DFT results

* TiGaSi (010) (Cmcm): PET-MAD, on structures that it relaxed and DFT didn't (remark: on the Ti side of (010), C next to Si and Ti, O to Ti) activation energy for CO* dissociation (ML potential energies and geometries) 1.42 eV, CO dissociation TS energy from a machine-learning potential on structures it optimized -0.44 eV, co-adsorption energy of neighbouring CO fragments from a machine-learning interatomic potential at its own optimised geometries -2.61 eV